DFT results

At the the Bethe-Salpeter equation (on r2SCAN's bands, from HSE06's gap) level, monoclinic Li4Sr3Si2N6 [C2/m] (gap: HSE06) shows an energy of the lowest optically active exciton (with E_g from HSE06) of 2.89 eV.
At the the Bethe-Salpeter equation (on r2SCAN's bands, from HSE06's gap) level, CuAlGeS4 [I-4] (gap: HSE06) shows an energy of the lowest optically active exciton (with E_g from HSE06) of 2.92 eV.